r²SCAN+U gives dicalcium ferrite (P-3m1) a shear modulus of 58 GPa and a Young's modulus of 152 GPa.
r2SCAN gives Ti3TaN4 (I4/mmm) a shear modulus of 194 GPa and a Young's modulus of 482 GPa.
r2SCAN predicts that Y3PdSn3 (C2/m) has a shear modulus of 41 GPa and a Young's modulus of 104 GPa.
r2SCAN predicts that LaCuSe2 (P21/c) has a shear modulus of 33 GPa and a Young's modulus of 85 GPa.
r2SCAN gives Hf3CuC2 (P63/mmc) a shear modulus of 56 GPa and a Young's modulus of 152 GPa.
r²SCAN+rVV10 predicts that LiCdScS3 (R-3m) has a shear modulus of 11 GPa and a Young's modulus of 29 GPa.
r2SCAN gives NiGaSi (R-3m) a shear modulus of 48 GPa and a Young's modulus of 129 GPa.
r²SCAN+rVV10 predicts that SrMnSi (P4/nmm) has a shear modulus of 37 GPa and a Young's modulus of 90 GPa.
r2SCAN gives scandium monocarbide (Pnma) a shear modulus of 103 GPa and a Young's modulus of 254 GPa.
r2SCAN gives CoRh2Zn (P4/mmm) a shear modulus of 85 GPa and a Young's modulus of 224 GPa.
r2SCAN predicts that YbBe2N2 (I4/mcm) has a shear modulus of 66 GPa and a Young's modulus of 170 GPa.
r2SCAN predicts that Hf5Re12Os12 (I-43m) has a shear modulus of 136 GPa and a Young's modulus of 358 GPa.